First-principles data

[r²SCAN] wurtzite aluminum nitride [P63mc], O–O complex (O_N–O_N), charge -2, C1 symmetry, atom: the defect's O with the shorter distance to its nearest Al, with 3 Al as neighbours: Einstein wavenumber ν̃_E in the stiffest direction with the remaining atoms held fixed = 794 cm-1, Einstein-oscillator wavenumber ν̃_E for one atom vibrating along its second-stiffest axis in an otherwise rigid lattice = 602 cm-1, lowest principal Einstein frequency of the atom with the rest of the lattice held fixed = 277 cm-1
[r²SCAN] wurtzite GaN [P63mc], Fe on Ga's site next to interstitial N, charge 0, Cs symmetry, atom: the defect's N, with 1 N, 1 Fe and 1 Ga as neighbours: Einstein wavenumber ν̃_E in the stiffest direction with the remaining atoms held fixed = 1038 cm-1, Einstein-oscillator wavenumber ν̃_E for one atom vibrating along its second-stiffest axis in an otherwise rigid lattice = 727 cm-1, lowest principal Einstein frequency of the atom with the rest of the lattice held fixed = 233 cm-1